- triclinic ZrS2Br2 (#2), two-dimensional crystal, 1 layer: rVV10 ionization energy 6.31 eV